Calculated properties

one N2 molecule on a free-standing h-BN sheet one atomic layer thick with a hole made by removing one N atom and its three nearest neighbours, its 6 edge atoms each bearing a single H by rev-vdW-DF2 on r²SCAN+rVV10 geometries (remark: r2SCAN+rVV10 missed its lab check on the few such cases measured; partly strain, at r2SCAN+rVV10's lattice constant) -> energy relative to the free gas (at the transition state for passing through) 1.36 eV, barrier to pass through the sheet from its physisorption well 1.51 eV
W(CO)6 adsorbed on Si(111), with one CH3 on each top Si atom, coverage 0.87 per nm², intact by r²SCAN+rVV10 -> net Bader charge on the adsorbate -0.02 e, vacuum level shift on adsorption -0.02 eV
β-Ga2O3 (space group C2/m, no. 12), point defect Sr_Ga, charge +1, spin 1, on the Ga site with 6 O at a mean 2.00 Å, about Cs symmetry, nucleus: Sr with 7 O at 2.25 to 2.87 Å, part of the defect, 2.39 Å from the atom with the most spin by PBEsol on HSE06 geometries (remark: a lower, rearranged state exists) -> quadrupole coupling eQVzz/h of ⁸⁷Sr -76.7 MHz, net spin on the atom (in its Voronoi cell) 0.019 electrons
P21/c ZrO2 co-doped with 6.25% Y on the cation sublattice and 3.12% Cl on the anion sublattice, unstressed, disorder represented by a single Zr30Y2O62Cl2 quasirandom cell by hybrid DFT (HSE06) (remark: not checked against measurements) -> shortest edge of the pseudocubic cell 5.182 Å, middle edge of the pseudocubic cell 5.275 Å, longest edge of the pseudocubic cell 5.305 Å
parallel bilayer of CdI2-type ZnBr2 on GaSe sliding from AbbA BcA to AbbA CaB stacking, sites labeled bottom to top, uppercase for anions and lowercase for cations, strained to the same lattice parameter by DFT (LDA) (remark: not checked against measurements) -> lattice constant 3.686 Å, change in the electrostatic potential step (vacuum above minus below) 37.6 mV, switchable 2D polarization (half the magnitude of the change in the vertical dipole per area) 0.166 pC/m, sliding barrier (out of AbbA BcA stacking) 13.03 meV per unit cell, sliding barrier per area (out of AbbA BcA stacking) 1.107 meV/Å², sliding barrier (out of AbbA CaB stacking) 10.01 meV per unit cell
α-Al2O3 (space group R-3c, no. 167), point defect Al_i, charge +1, C3 symmetry, atom: the defect's Al, with 6 O and 2 Al as neighbours by HSE06 at r²SCAN's lattice -> single-atom (Einstein) wavenumber (stiffest axis, with all other atoms held) 598 cm-1
a-In–Ga–Zn–O with cation ratio In:Ga:Zn = 1:1:4, Ga atom (bonded to 4 O; 3.08 Å from the defect) at an O vacancy holding two H (charge 0; as two H on metals; the missing O was bonded to 2 In and 2 Zn; nearest metals In at 2.0 Å, Zn at 2.1 Å, Zn at 2.2 Å, In at 2.9 Å and Ga at 3.1 Å) by LAK on r²SCAN geometries (remark: such values missed their lab check; a learned potential made the glass) -> quadrupole coupling C_Q of ⁷¹Ga 20.1 MHz
bare Ru(0001) surface, band of the Mo-Cl stretch of Cl bonded to Mo and Ru (one mode per cell) at the reacting site before the step MoCl3* → MoCl2* + Cl* (earlier: MoCl5 dissociates at its bond to Cl, then the fragment gives Cl to the face), 1.0 nm² surface cell by DFT (PBEsol) (remark: other bonds also changed, which the equation doesn't show) -> mean length of the stretching bonds 2.331 Å